DFT results

polar o-ZrO2 with 6.25% of the cations replaced by Si, (001) thin film under -3% biaxial strain, one quasirandom Zr30Si2O64 supercell
functional: r2SCAN+rVV10
average Bader charge of Si: 3.29 e
average Bader charge of Zr: 2.68 e
average Bader charge of O: -1.36 e

polar o-HfO2 with 6.25% of the cations replaced by Si, (111) thin film under 0% biaxial strain, one quasirandom Hf30Si2O64 supercell
functional: r2SCAN+rVV10
average Bader charge of Si: 3.30 e
average Bader charge of Hf: 2.73 e
average Bader charge of O: -1.38 e

polar Pca2₁ ZrO2 with cation-site fractions of 6.25% Si and 6.25% Ce, fully relaxed, single Zr28Si2Ce2O64 SQS
functional: r2SCAN+rVV10
average Bader charge of Si: 3.27 e
average Bader charge of Zr: 2.69 e
average Bader charge of Ce: 2.41 e
average Bader charge of O: -1.35 e

a-Ta75Si25, non-spin-polarized
functional: r²SCAN
remark: a learned potential made the glass
mean Bader charge of Si: -1.31 e
mean Bader charge of Ta: 0.44 e

antipolar orthorhombic (Pbca) HfO2 with Si on 12.5% of the cation sites, with the dopants filling adjacent cation planes in turn, normal to the polar phase's a axis, stress-free, Hf28Si4O64 cell
functional: r2SCAN+rVV10
average Bader charge of Si: 3.29 e
average Bader charge of Hf: 2.73 e
average Bader charge of O: -1.40 e

centrosymmetric orthorhombic HfO2 (space group Pbcn) with 6.25% of the cations replaced by Si and 1.56% of the O sites left vacant without charge compensation, fully relaxed, single Hf30Si2O63 SQS
functional: r2SCAN+rVV10
average Bader charge of Si: 3.32 e
average Bader charge of Hf: 2.69 e
average Bader charge of O: -1.39 e

polar orthorhombic (Pca21) HfO2 with Si on 6.25% of the cation sites, stress-free, one quasi-random Hf30Si2O64 cell
functional: r2SCAN+rVV10
average Bader charge of Si: 3.30 e
average Bader charge of Hf: 2.73 e
average Bader charge of O: -1.38 e

baddeleyite-type (P21/c) Hf0.5Zr0.5O2 with Si substituting 6.25% of the cations and uncompensated vacancies on 1.56% of the O sites, fully relaxed, single Hf15Zr15Si2O63 SQS
functional: r2SCAN+rVV10
average Bader charge of Si: 2.64 e
average Bader charge of Hf: 2.71 e
average Bader charge of Zr: 2.68 e
average Bader charge of O: -1.37 e

polar o-Hf0.5Zr0.5O2 with 6.25% of the cations replaced by Si, in-plane lattice fixed to the polar phase's (111) plane at -2% biaxial strain, most stable orientation of this phase, one Hf15Zr15Si2O64 special quasirandom structure
functional: r2SCAN+rVV10
average Bader charge of Si: 3.31 e
average Bader charge of Hf: 2.72 e
average Bader charge of Zr: 2.69 e
average Bader charge of O: -1.37 e

HfO2 in the tetragonal P42/nmc phase with 3.12% silicon and 3.12% tin substitution on the cation sublattice, fully relaxed, single Hf30SiSnO64 SQS
functional: r2SCAN+rVV10
remark: the tetragonal cell is distorted, and is tetragonal only on average
average Bader charge of Si: 3.31 e
average Bader charge of Hf: 2.74 e
average Bader charge of Sn: 2.59 e
average Bader charge of O: -1.38 e

tetragonal P42/nmc phase of ZrO2 with Si on 6.25% of the cation sublattice and charge-uncompensated vacancies on 1.56% of the O sublattice, fully relaxed, single Zr30Si2O63 SQS
functional: r2SCAN+rVV10
average Bader charge of Si: 3.30 e
average Bader charge of Zr: 2.66 e
average Bader charge of O: -1.37 e

ZrO2, tetragonal, S.G. P42/nmc, 9.38% of cation sites occupied by Si, fully relaxed, single Zr29Si3O64 SQS
functional: r2SCAN+rVV10
average Bader charge of Si: 3.31 e
average Bader charge of Zr: 2.70 e
average Bader charge of O: -1.38 e